DFT results

Sc2SbTe [R3m], Sc_Te⁰ center, supercell of 28 atoms; TASK; near-Fermi-level density of states (DOS, window half-width ≈ 0.4 eV) 0.715 states/eV per atom
Li8PtO6 [R-3], Mn_Li center (12-fold site), 12.5% Mn substitution; r²SCAN; net spin magnetization integrated over the cell 4 Bohr magnetons; maximum local spin moment 3.292 Bohr magnetons
Sc3Fe2Co7 [R-3m], Cu substituting for Fe, 1 in 6; GGA-PBEsol; near-Fermi-level density of states (DOS, window half-width ≈ 0.4 eV) 1.179 states/eV per atom; spin polarization ratio near the Fermi energy -40.80 %; net spin magnetization integrated over the cell 32.35 Bohr magnetons; maximum local spin moment 2.296 Bohr magnetons
Au3Cu2 [I4/mmm]; MACE-MPA-0 (machine-learned potential) (remark: without LO-TO splitting); highest phonon wavenumber at q = 0 (without LO–TO splitting) 181 cm^-1
Ag8Al [I4/mmm], (100) surface plane, slab thickness = 8.5 Å; HSE; calculated E_gap 0.00 eV
NbCoTe2 [Cmce], nanosheet, 1-layer slab; rVV10; near-Fermi-level density of states (DOS, window half-width ≈ 0.2 eV) 0.873 states/eV per atom
AgCu7 [P4/mmm]; GGA-PBEsol; compression modulus 160 GPa
ScCoNiGe2 [I-4m2], (100) surface plane, slab thickness = 3.8 Å; GGA-PBEsol (remark: doubtful); total magnetic moment per atom 0.00 μB/atom